Computed values

Task: estimate the r2SCAN+U result for manganese aluminate [Pnma].
Answer: phonon mean free path at 50% cumulative lattice thermal conductivity at 300 K (BTE, r2SCAN+U) 27.7 nm and four-phonon contribution to the total scattering rate of heat-carrying phonons at 300 K (BTE, r2SCAN+U) 5.6 %

Q: What does r2SCAN+U give for AlIr5V6O24 [C2/m]?
A: The phonon mean free path at 50% cumulative lattice thermal conductivity at 300 K (BTE, r2SCAN+U) is 216.8 nm and the four-phonon contribution to the total scattering rate of heat-carrying phonons at 300 K (BTE, r2SCAN+U) is 2.6 %.